Computed values

When monoclinic Sc6P2SbAs3 (space group No. 8) is calculated with r2SCAN+D3(BJ)-ATM (remark: doubtful: it includes the strain energy of another functional's geometry), the E_form is -1.57 eV/atom.